DFT results

According to rVV10, N<sub>2</sub>S<sub>3</sub>O (space group Cc) has a lowest zone-center optical phonon frequency (negative if imaginary) of 62.17 cm^-1.

According to MS-B86bl, Zn<sub>2</sub>TiSb (space group P4/mmm) has an E<sub>f</sub> of -0.14 eV atom⁻¹.

According to PET-MAD-S 1.6+D3(BJ) (machine-learned potential), IrHfLiSi (space group F-43m) has a bulk modulus B<sub>0</sub> of 164 GPa.

At the r2SCAN+SOC level, AlCoGe (space group P4/nmm) (biaxial ε<sub>∥</sub> = +1%, (110) plane) shows a magnetization M of 0.19 Bohr magnetons per atom.